{"formula": "thermal ALD of NbSi2 on Si-terminated NbSi2(10-12) using NbBr5 and then SiH3Cl", "case": "doses: 10 Pa for 2 s then 100 Pa for 10 s, with 5 s purges", "xc": "a mean-field microkinetic model on rev-vdW-DF2 (worse than guessing on published processes)", "remark": "this model missed its lab check; some by-products' volatility is assumed; saturation is unsure, as dense layers rebuild the surface; etching; that may be false, as this functional puts deposition too far uphill; the amount may depend on the film's assumed reach", "net Nb GPC at 200 °C [atoms/nm²]": -1.7, "net Si GPC at 200 °C [atoms/nm²]": -3.4, "net Nb GPC at 300 °C [atoms/nm²]": -5.0, "net Si GPC at 300 °C [atoms/nm²]": -10, "net Nb GPC at 400 °C [atoms/nm²]": -5.0, "net Si GPC at 400 °C [atoms/nm²]": -10}